Calculations on a free pair of neutral hydrogen and lithium atoms (state: lowest found, energy reference: free atoms) with scalar-relativistic r2SCAN (remark: not checked against measurements) yield an interaction energy at a separation of 0.6 Å of 11.80 eV, an interaction energy at a separation of 0.7 Å of 7.161 eV, an interaction energy at a separation of 0.8 Å of 3.945 eV, an interaction energy at a separation of 0.9 Å of 1.714 eV, an interaction energy at a separation of 1 Å of 0.179 eV and an interaction energy at a separation of 1.1 Å of -0.861 eV.
Calculations on a free pair of neutral copper and antimony atoms (state: lowest found, energy reference: free atoms) with scalar-relativistic LDA (remark: not checked against measurements) yield an interaction energy at a separation of 0.3 Å of 9096.9 eV, an interaction energy at a separation of 0.35 Å of 6102.4 eV, an interaction energy at a separation of 0.4 Å of 4275.8 eV, an interaction energy at a separation of 0.45 Å of 3056.4 eV, an interaction energy at a separation of 0.5 Å of 2173.7 eV and an interaction energy at a separation of 0.6 Å of 1164.3 eV.
Calculations on an isolated pair of neutral Ne and In atoms (lowest electronic state found, relative to the separate atoms) with scalar-relativistic PBE0 (remark: not checked against measurements) yield an interaction energy at a separation of 1.8 Å of 2.868 eV, an interaction energy at a separation of 2 Å of 1.386 eV, an interaction energy at a separation of 2.2 Å of 0.688 eV, an interaction energy at a separation of 2.4 Å of 0.342 eV, an interaction energy at a separation of 2.6 Å of 0.165 eV and an interaction energy at a separation of 2.8 Å of 0.075 eV.
With scalar-relativistic r2SCAN, we obtain for a free pair of neutral selenium and palladium atoms (state: lowest found, energy reference: free atoms) (remark: not checked against measurements; the basis may hold a barely bound electron too tightly) an interaction energy at a separation of 0.35 Å of 6430.3 eV.
Calculations on a free pair of neutral nitrogen and copper atoms (state: lowest found, energy reference: free atoms) with scalar-relativistic PBE0 (remark: not checked against measurements) yield an interaction energy at a separation of 1.5 Å of -0.967 eV.
Calculations on an isolated pair of neutral He and Ir atoms (lowest electronic state found, relative to the separate atoms) with scalar-relativistic r2SCAN (remark: not checked against measurements; lacks spin-orbit coupling, which matters here) yield an interaction energy at a separation of 0.6 Å of 140.9 eV, an interaction energy at a separation of 0.7 Å of 80.91 eV, an interaction energy at a separation of 0.8 Å of 47.49 eV, an interaction energy at a separation of 0.9 Å of 27.97 eV, an interaction energy at a separation of 1 Å of 16.34 eV and an interaction energy at a separation of 1.1 Å of 9.434 eV.
Calculations on a free pair of neutral lanthanum and osmium atoms (state: lowest found, energy reference: free atoms) with scalar-relativistic MP2 (remark: not checked against measurements; less sure, as one determinant describes the pair poorly) yield an interaction energy at a separation of 0.8 Å of 839.7 eV.
With scalar-relativistic r2SCAN, we obtain for a system of two uncharged O atoms in free space (state: lowest found, energy reference: free atoms) (remark: not checked against measurements) an interaction energy at a separation of 0.3 Å of 686.6 eV, an interaction energy at a separation of 0.35 Å of 479.5 eV, an interaction energy at a separation of 0.4 Å of 334.8 eV, an interaction energy at a separation of 0.45 Å of 233.7 eV, an interaction energy at a separation of 0.5 Å of 163.5 eV and an interaction energy at a separation of 0.6 Å of 79.38 eV.